Relaxed structures from a DFT study of the N vacancy at the perfect basal screw dislocation in GaN (P63mc)

They can include metastable forms and reference structures, such as a clean host or a free molecule. Learned potentials proposed many of the starting structures, and made any amorphous part.

The defect in the perfect supercell (Ga288N287, net moment 1 μB), relaxed in r2SCAN:
575
Lattice="16.5425 -15.5511 0 16.5425 15.5511 0 0 0 12.7345" pbc="T T T"
N 23.895 -8.419 -0.001
Ga 9.19 -7.779 0.001
Ga 20.219 -7.781 -0.001
N 9.19 -5.825 0.002
N 14.704 -5.824 -0.001
N 20.22 -5.827 -0.001
N 25.736 -5.826 0
Ga 7.351 -5.187 0.005
Ga 12.866 -5.186 0
Ga 23.897 -5.188 -0.001
N 7.349 -3.233 0.007
N 12.866 -3.233 0.002
N 18.382 -3.235 -0.001
N 29.42 -3.233 0
Ga 3.656 -2.577 0.021
Ga 9.187 -2.595 0.004
Ga 14.704 -2.596 0.001
Ga 20.22 -2.597 -0.001
N 3.584 -0.621 0.029
N 9.182 -0.641 0.003
N 14.703 -0.642 0.001
N 20.22 -0.643 -0.001
Ga 1.696 0.037 0.029
Ga 7.342 -0.003 0.005
Ga 12.864 -0.004 0.002
Ga 18.381 -0.005 0
N 7.348 1.95 0.002
N 12.865 1.95 0.002
N 18.381 1.948 0.001
Ga 9.187 2.588 0.002
Ga 14.703 2.588 0.002
Ga 20.219 2.586 0
N 9.188 4.541 0.002
N 14.704 4.542 0.003
N 20.218 4.539 0.002
Ga 7.35 5.178 0.001
Ga 12.867 5.182 0.002
Ga 18.381 5.178 0.003
Ga 23.895 5.18 0
N 12.87 7.136 0.003
N 18.381 7.131 0.007
N 23.895 7.133 0.002
Ga 9.191 7.771 0.001
Ga 14.708 7.777 0.007
Ga 20.216 7.774 0.006
N 14.713 9.734 0.012
N 20.212 9.73 0.011
Ga 12.872 10.366 0.003
Ga 18.375 10.378 0.025
N 18.361 12.347 0.043
Ga 14.717 12.959 0
Ga 32.258 0.038 1.476
N 15.614 -13.562 1.577
Ga 17.457 -12.952 1.581
N 11.948 -11.007 1.587
N 17.462 -11.002 1.589
Ga 15.621 -10.37 1.586
Ga 21.134 -10.378 1.593
N 10.109 -8.417 1.592
N 15.623 -8.416 1.588
N 21.137 -8.422 1.592
Ga 11.947 -7.777 1.591
Ga 17.462 -7.78 1.589
Ga 22.975 -7.782 1.591
N 6.434 -5.828 1.597
N 11.947 -5.824 1.592
N 17.462 -5.826 1.59
N 22.977 -5.828 1.591
Ga 10.109 -5.187 1.594
Ga 15.624 -5.187 1.591
Ga 21.139 -5.189 1.59
Ga 26.656 -5.187 1.591
N 4.593 -3.237 1.599
N 10.108 -3.233 1.595
N 15.624 -3.234 1.592
N 21.14 -3.235 1.591
N 26.659 -3.233 1.589
Ga 6.43 -2.597 1.598
Ga 11.946 -2.595 1.594
Ga 17.462 -2.596 1.591
Ga 22.979 -2.597 1.59
Ga 28.498 -2.593 1.588
N 6.417 -0.643 1.592
N 11.944 -0.642 1.593
N 17.461 -0.643 1.592
N 22.978 -0.644 1.59
N 28.496 -0.64 1.581
Ga 4.574 -0.008 1.593
Ga 10.105 -0.004 1.594
Ga 15.623 -0.004 1.593
Ga 21.139 -0.006 1.591
Ga 26.657 -0.003 1.587
N 4.591 1.944 1.587
N 10.107 1.95 1.594
N 15.623 1.949 1.593
N 21.139 1.948 1.592
N 26.654 1.95 1.587
Ga 6.428 2.586 1.594
Ga 11.945 2.589 1.594
Ga 17.461 2.586 1.594
Ga 22.977 2.586 1.59
Ga 28.491 2.591 1.584
N 6.43 4.539 1.592
N 11.947 4.542 1.594
N 17.462 4.539 1.595
N 22.977 4.539 1.592
Ga 10.109 5.18 1.593
Ga 15.623 5.178 1.595
Ga 21.139 5.176 1.593
Ga 26.652 5.181 1.589
N 10.111 7.134 1.592
N 15.625 7.132 1.596
N 21.139 7.129 1.594
Ga 11.949 7.774 1.594
Ga 17.463 7.766 1.599
Ga 22.977 7.77 1.595
N 11.952 9.728 1.594
N 17.469 9.718 1.609
Ga 15.644 10.379 1.599
Ga 21.139 10.36 1.599
N 15.668 12.349 1.594
Ga 17.52 13.007 1.694
N 18.362 -13.683 3.148
N 31.316 -0.621 3.111
Ga 1.817 -0.134 3.139
Ga 14.703 -12.958 3.176
N 14.703 -11.004 3.179
N 20.21 -11.032 3.181
Ga 12.866 -10.368 3.179
Ga 18.38 -10.371 3.18
N 12.866 -8.415 3.182
N 18.381 -8.419 3.181
N 23.896 -8.42 3.183
Ga 9.191 -7.78 3.185
Ga 14.705 -7.78 3.181
Ga 20.219 -7.78 3.182
N 9.191 -5.826 3.186
N 14.705 -5.826 3.183
N 20.22 -5.827 3.182
N 25.736 -5.826 3.183
Ga 7.352 -5.189 3.189
Ga 12.866 -5.187 3.184
Ga 18.381 -5.188 3.182
Ga 23.897 -5.189 3.182
N 7.351 -3.235 3.19
N 12.866 -3.234 3.185
N 18.382 -3.235 3.183
N 23.899 -3.235 3.181
N 29.43 -3.224 3.176
Ga 3.696 -2.619 3.207
Ga 9.189 -2.596 3.187
Ga 14.704 -2.596 3.184
Ga 20.22 -2.597 3.182
Ga 25.738 -2.596 3.18
N 3.69 -0.665 3.195
N 9.184 -0.642 3.185
N 14.703 -0.642 3.185
N 20.219 -0.644 3.183
N 25.738 -0.643 3.177
Ga 7.343 -0.007 3.185
Ga 12.864 -0.004 3.185
Ga 18.381 -0.006 3.184
Ga 23.899 -0.005 3.181
Ga 29.447 0 3.152
N 7.349 1.947 3.184
N 12.864 1.949 3.185
N 18.38 1.948 3.185
N 23.897 1.948 3.182
N 29.412 1.951 3.174
Ga 3.658 2.557 3.175
Ga 9.187 2.587 3.185
Ga 14.703 2.587 3.185
Ga 20.219 2.585 3.184
Ga 25.735 2.587 3.179
N 9.189 4.54 3.184
N 14.704 4.539 3.186
N 20.22 4.538 3.186
N 25.734 4.54 3.181
Ga 7.351 5.178 3.183
Ga 12.867 5.181 3.185
Ga 18.381 5.176 3.188
Ga 23.895 5.178 3.184
N 12.869 7.135 3.185
N 18.383 7.129 3.192
N 23.895 7.131 3.186
Ga 9.191 7.772 3.184
Ga 14.708 7.775 3.185
Ga 20.226 7.759 3.19
N 14.713 9.731 3.182
N 20.234 9.708 3.194
Ga 18.393 10.324 3.21
Ga 12.876 10.371 3.182
Ga 14.729 12.974 3.173
N 18.418 12.258 3.252
N 28.515 -0.639 4.748
Ga 32.175 -0.007 4.749
N 15.621 -13.606 4.764
Ga 17.464 -12.994 4.751
N 11.948 -11.01 4.77
N 17.465 -11.032 4.763
Ga 15.628 -10.376 4.769
Ga 21.133 -10.382 4.769
N 10.11 -8.418 4.776
N 15.626 -8.421 4.772
N 21.137 -8.426 4.771
Ga 11.947 -7.778 4.774
Ga 17.462 -7.779 4.772
Ga 22.975 -7.783 4.774
N 6.439 -5.831 4.783
N 11.947 -5.825 4.776
N 17.462 -5.826 4.774
N 22.977 -5.829 4.774
Ga 10.109 -5.187 4.778
Ga 15.624 -5.187 4.774
Ga 21.139 -5.189 4.774
Ga 26.657 -5.187 4.773
N 4.61 -3.246 4.799
N 10.108 -3.234 4.779
N 15.623 -3.234 4.776
N 21.14 -3.236 4.774
N 26.662 -3.232 4.77
Ga 6.44 -2.598 4.787
Ga 11.946 -2.596 4.777
Ga 17.462 -2.596 4.775
Ga 22.979 -2.597 4.773
Ga 28.502 -2.593 4.767
N 0.919 -0.665 4.786
N 6.434 -0.645 4.782
N 11.944 -0.642 4.777
N 17.461 -0.643 4.776
N 22.978 -0.644 4.772
Ga 4.594 -0.009 4.786
Ga 10.105 -0.004 4.778
Ga 15.622 -0.005 4.777
Ga 21.14 -0.006 4.774
Ga 26.667 -0.005 4.762
N 4.588 1.943 4.772
N 10.107 1.949 4.777
N 15.622 1.948 4.777
N 21.139 1.947 4.776
N 26.655 1.948 4.77
Ga 6.428 2.584 4.774
Ga 11.945 2.588 4.777
Ga 17.461 2.586 4.777
Ga 22.977 2.585 4.774
Ga 28.492 2.587 4.767
N 6.431 4.538 4.774
N 11.947 4.541 4.777
N 17.461 4.539 4.78
N 22.978 4.538 4.776
Ga 10.109 5.18 4.776
Ga 15.622 5.176 4.778
Ga 21.139 5.174 4.779
Ga 26.652 5.179 4.773
N 10.111 7.133 4.775
N 15.621 7.129 4.778
N 21.141 7.126 4.784
Ga 11.95 7.773 4.776
Ga 17.46 7.759 4.787
Ga 22.979 7.767 4.78
N 11.953 9.728 4.772
N 17.459 9.708 4.797
Ga 15.626 10.361 4.78
Ga 21.144 10.353 4.788
N 15.626 12.314 4.774
Ga 17.468 12.932 4.806
N 31.251 -0.643 6.342
N 18.38 -13.608 6.355
Ga 14.706 -12.964 6.356
N 14.706 -11.011 6.36
N 20.218 -11.014 6.365
Ga 12.867 -10.371 6.361
Ga 18.379 -10.38 6.357
N 12.867 -8.418 6.365
N 18.38 -8.425 6.362
N 23.895 -8.42 6.366
Ga 9.191 -7.78 6.369
Ga 14.705 -7.78 6.363
Ga 20.218 -7.784 6.363
N 9.192 -5.827 6.371
N 14.704 -5.826 6.366
N 20.22 -5.83 6.365
N 25.736 -5.826 6.365
Ga 7.354 -5.189 6.375
Ga 12.866 -5.187 6.368
Ga 18.382 -5.188 6.365
Ga 23.898 -5.189 6.365
N 7.356 -3.236 6.379
N 12.865 -3.234 6.37
N 18.382 -3.235 6.366
N 23.9 -3.235 6.364
N 29.412 -3.234 6.363
Ga 3.68 -2.604 6.382
Ga 9.191 -2.596 6.374
Ga 14.704 -2.596 6.368
Ga 20.221 -2.597 6.366
Ga 25.739 -2.596 6.361
N 3.678 -0.65 6.376
N 9.188 -0.643 6.372
N 14.702 -0.642 6.369
N 20.22 -0.644 6.366
N 25.742 -0.643 6.355
Ga 1.843 -0.009 6.365
Ga 7.351 -0.005 6.374
Ga 12.863 -0.004 6.37
Ga 18.381 -0.006 6.367
Ga 23.901 -0.006 6.362
Ga 29.414 -0.003 6.353
N 7.348 1.949 6.368
N 12.864 1.949 6.369
N 18.38 1.948 6.369
N 23.897 1.947 6.365
N 29.41 1.95 6.359
Ga 3.674 2.584 6.365
Ga 9.187 2.587 6.369
Ga 14.703 2.587 6.37
Ga 20.219 2.585 6.368
Ga 25.735 2.586 6.362
N 9.189 4.541 6.368
N 14.703 4.54 6.371
N 20.219 4.537 6.371
N 25.734 4.54 6.364
Ga 7.35 5.178 6.366
Ga 12.865 5.179 6.369
Ga 18.381 5.174 6.373
Ga 23.896 5.178 6.368
N 12.866 7.133 6.369
N 18.382 7.126 6.378
N 23.896 7.131 6.372
Ga 9.191 7.771 6.366
Ga 14.704 7.77 6.371
Ga 20.22 7.765 6.375
N 14.705 9.723 6.371
N 20.221 9.718 6.379
Ga 12.868 10.364 6.368
Ga 18.383 10.354 6.383
N 18.386 12.305 6.395
Ga 14.708 12.954 6.364
N 15.622 -13.603 7.947
Ga 17.459 -12.964 7.946
N 28.49 -0.642 7.943
Ga 32.165 -0.005 7.939
Ga 28.489 2.589 7.95
N 11.947 -11.009 7.953
N 17.461 -11.011 7.951
Ga 15.623 -10.37 7.951
Ga 21.137 -10.372 7.956
N 10.109 -8.418 7.96
N 15.624 -8.417 7.955
N 21.138 -8.419 7.956
Ga 11.947 -7.779 7.957
Ga 17.462 -7.781 7.953
Ga 22.977 -7.781 7.957
N 6.434 -5.827 7.966
N 11.947 -5.825 7.96
N 17.462 -5.827 7.956
N 22.978 -5.827 7.957
Ga 10.109 -5.187 7.963
Ga 15.624 -5.187 7.957
Ga 21.14 -5.189 7.956
Ga 26.654 -5.188 7.958
N 4.595 -3.237 7.976
N 10.108 -3.233 7.966
N 15.624 -3.234 7.959
N 21.141 -3.236 7.957
N 26.654 -3.235 7.955
Ga 6.432 -2.597 7.969
Ga 11.946 -2.595 7.963
Ga 17.462 -2.596 7.958
Ga 22.98 -2.597 7.956
Ga 28.492 -2.596 7.954
N 0.917 -0.644 7.954
N 6.43 -0.643 7.966
N 11.943 -0.641 7.963
N 17.461 -0.643 7.959
N 22.979 -0.644 7.954
Ga 4.593 -0.006 7.968
Ga 10.103 -0.004 7.966
Ga 15.622 -0.004 7.96
Ga 21.14 -0.006 7.957
Ga 26.653 -0.004 7.95
N 4.592 1.948 7.959
N 10.106 1.949 7.962
N 15.622 1.949 7.961
N 21.139 1.947 7.96
N 26.652 1.949 7.954
Ga 6.43 2.587 7.96
Ga 11.945 2.588 7.961
Ga 17.461 2.586 7.962
Ga 22.977 2.586 7.957
N 6.432 4.54 7.959
N 11.946 4.541 7.961
N 17.461 4.539 7.964
N 22.976 4.539 7.96
Ga 10.108 5.179 7.96
Ga 15.623 5.178 7.962
Ga 21.138 5.177 7.963
Ga 26.652 5.18 7.956
N 10.109 7.133 7.959
N 15.623 7.131 7.963
N 21.139 7.131 7.967
Ga 11.948 7.771 7.96
Ga 17.462 7.768 7.968
Ga 22.976 7.77 7.963
N 11.949 9.725 7.959
N 17.462 9.721 7.974
Ga 15.625 10.362 7.963
Ga 21.138 10.361 7.97
N 15.624 12.315 7.958
Ga 17.462 12.953 7.976
N 18.376 -13.599 9.541
Ga 14.7 -12.96 9.536
N 14.703 -11.007 9.542
N 20.217 -11.009 9.548
Ga 12.865 -10.369 9.545
Ga 18.38 -10.368 9.542
N 12.866 -8.416 9.549
N 18.381 -8.416 9.546
Ga 14.704 -7.776 9.546
Ga 20.22 -7.779 9.548
N 14.704 -5.824 9.549
N 20.22 -5.826 9.549
Ga 18.382 -5.188 9.548
Ga 23.897 -5.188 9.55
N 18.382 -3.235 9.55
N 23.898 -3.235 9.549
N 29.409 -3.235 9.547
Ga 20.221 -2.597 9.549
Ga 25.736 -2.597 9.548
N 20.22 -0.644 9.549
N 25.733 -0.643 9.543
N 31.238 -0.643 9.525
Ga 1.834 -0.001 9.544
Ga 23.896 -0.005 9.547
Ga 29.404 -0.003 9.537
N 23.895 1.948 9.549
N 29.406 1.951 9.541
Ga 3.672 2.59 9.549
Ga 25.732 2.588 9.546
N 25.732 4.542 9.548
Ga 14.704 12.956 9.548
N 23.895 -8.419 9.55
Ga 9.189 -7.778 9.552
N 9.188 -5.825 9.554
N 25.736 -5.826 9.551
Ga 7.35 -5.186 9.559
Ga 12.866 -5.186 9.551
N 7.347 -3.232 9.564
N 12.866 -3.233 9.553
Ga 3.672 -2.595 9.564
Ga 9.186 -2.595 9.558
Ga 14.704 -2.595 9.552
N 3.668 -0.641 9.558
N 9.179 -0.641 9.559
N 14.703 -0.642 9.552
Ga 7.337 -0.005 9.564
Ga 12.864 -0.003 9.553
Ga 18.381 -0.005 9.551
N 7.347 1.948 9.554
N 18.381 1.948 9.553
N 12.865 1.95 9.553
Ga 9.186 2.587 9.553
Ga 14.703 2.588 9.553
Ga 20.219 2.586 9.552
N 9.189 4.541 9.552
N 14.704 4.542 9.555
N 20.218 4.54 9.554
Ga 7.351 5.179 9.551
Ga 12.865 5.18 9.553
Ga 18.38 5.18 9.556
Ga 23.894 5.18 9.552
N 12.867 7.133 9.553
N 18.381 7.134 9.56
N 23.894 7.133 9.555
Ga 9.191 7.771 9.551
Ga 14.705 7.771 9.555
Ga 20.219 7.772 9.558
N 14.706 9.724 9.556
N 20.219 9.726 9.562
Ga 12.868 10.364 9.552
Ga 18.381 10.363 9.565
N 18.378 12.316 9.572
N 15.618 -13.597 11.127
Ga 17.452 -12.95 11.125
N 11.946 -11.007 11.137
N 17.458 -10.999 11.133
Ga 15.621 -10.363 11.133
Ga 21.137 -10.37 11.14
N 10.109 -8.417 11.143
N 15.623 -8.412 11.138
N 21.138 -8.417 11.14
Ga 11.947 -7.777 11.14
Ga 17.462 -7.778 11.139
Ga 22.977 -7.78 11.142
N 6.428 -5.823 11.15
N 11.947 -5.824 11.143
N 17.463 -5.825 11.14
N 22.978 -5.826 11.142
Ga 10.108 -5.186 11.145
Ga 15.624 -5.187 11.141
Ga 21.139 -5.189 11.141
Ga 26.655 -5.188 11.143
N 10.108 -3.233 11.147
N 15.624 -3.234 11.143
N 21.14 -3.235 11.141
N 26.657 -3.234 11.141
Ga 11.946 -2.595 11.145
Ga 17.462 -2.596 11.142
Ga 22.978 -2.597 11.141
Ga 28.495 -2.595 11.141
N 0.898 -0.645 11.118
N 11.943 -0.641 11.145
N 17.462 -0.643 11.143
N 22.978 -0.644 11.14
N 28.487 -0.642 11.13
Ga 10.104 -0.003 11.147
Ga 15.623 -0.004 11.144
Ga 21.139 -0.006 11.142
Ga 26.65 -0.004 11.135
Ga 32.152 0 11.114
N 15.623 1.949 11.145
N 21.138 1.948 11.143
N 26.65 1.95 11.137
N 4.589 1.951 11.143
N 10.107 1.95 11.145
Ga 6.428 2.586 11.144
Ga 11.945 2.589 11.145
Ga 17.461 2.587 11.144
Ga 22.976 2.587 11.141
Ga 28.487 2.59 11.133
N 6.431 4.54 11.142
N 11.947 4.542 11.145
N 17.461 4.54 11.147
N 22.975 4.541 11.143
Ga 10.108 5.18 11.144
Ga 15.624 5.182 11.146
Ga 21.137 5.18 11.146
Ga 26.651 5.181 11.14
N 10.11 7.133 11.143
N 15.625 7.137 11.148
N 21.137 7.134 11.15
Ga 11.949 7.772 11.145
Ga 22.974 7.773 11.147
N 11.951 9.726 11.146
Ga 15.624 10.366 11.147
N 15.622 12.316 11.14
N 4.582 -3.225 11.165
Ga 6.422 -2.593 11.155
N 6.402 -0.639 11.158
Ga 4.553 0 11.166
Ga 17.463 7.776 11.153
N 17.465 9.733 11.161
Ga 21.132 10.37 11.156
Ga 17.456 12.959 11.16
N 18.377 -13.564 12.719
Ga 14.697 -12.948 12.715
N 14.702 -10.998 12.724
N 20.219 -11.006 12.732
Ga 12.863 -10.366 12.729
Ga 18.38 -10.37 12.728
N 12.865 -8.414 12.732
N 18.38 -8.417 12.731
Ga 14.704 -7.777 12.732
Ga 18.382 -5.188 12.733
N 23.898 -3.235 12.733
Ga 25.737 -2.596 12.732
N 25.736 -0.642 12.73
N 31.232 -0.645 12.698
Ga 23.897 -0.005 12.732
Ga 29.403 0.001 12.722
N 23.896 1.948 12.733
N 29.406 1.954 12.724
Ga 3.675 2.592 12.732
Ga 25.733 2.588 12.73
N 25.733 4.542 12.732
